CsAgCl3 (space group I4/mmm) was studied in r²SCAN+rVV10, where its photon-energy span of the optically clear window above the lowest-lying plasmon mode equals 0.00 eV, its hyperbolic bandwidth equals 0.00 eV, its chroma C* equals 43, its lightness in CIE L*a*b* colour space equals 47, its a* (redness/greenness) equals 12 and its b* value equals 42.